First-principles data

1. Lu3MoO6 in R-3, no. 148, on the lattice of Y3MoO6: r2SCAN maximum local spin moment 2.483 Bohr magnetons
2. Mo2Ru2CoIrSi6 in Fmm2, no. 42, +2.4% shear strain between [010] and [001]: optB88-vdW average DOS within approximately ±0.4 eV of the Fermi level 0.442 states/eV per atom
3. ZrTi3P2Se4 in Pm, no. 6: r2SCAN+D3(BJ) cell volume per atom 19.8 Å³ per atom
4. Mo2BP in P6_3/mmc, no. 194: PBEsol bulk modulus B 253 GPa
5. Sr3Sc4O9 in R-3, no. 148: HSE06 calculated E_g (direct) 5.269 eV
6. Nb2TiSnS8 in P-1: PET-MAD-S 1.6 (machine-learned potential) (remark: doubtful: it includes the strain energy of another functional's geometry) mixing enthalpy with respect to C2/m NbSnS4 and C2/m NbTiS4 18.45 meV/atom
7. Mg2CdZnTe4 in P-4m2, no. 115, +2% biaxial strain in the (110) plane: PBEsol total (electronic + ionic) dielectric constant 9.9
8. Cs2AgRhCl6 in Fm-3m, no. 225: PBEsol (remark: without LO-TO splitting) highest optical phonon frequency at Γ 303 cm-1
9. AuBiTe2 in R-3m: PBEsol elastic modulus C13 62.57 GPa, elastic modulus C33 87.14 GPa, elastic modulus C44 25.41 GPa, VRH Poisson's ratio 0.385, polycrystalline P-wave velocity 3.064 km s⁻¹, shear sound speed (polycrystalline) 1.327 km s⁻¹
10. tetragonal YNbO4, +2.4% biaxial strain in the (001) plane: r2SCAN total (electronic + ionic) dielectric constant 18.4
11. Al2NP in P3m1, at 2.5 GPa: PET-OMat-S (machine-learned potential) cell volume per atom 14.9 Å³ per atom
12. SrBiAsO6 in P312: SevenNet-0+D3(BJ) (machine-learned potential) cell volume per atom 14.4 Å³ per atom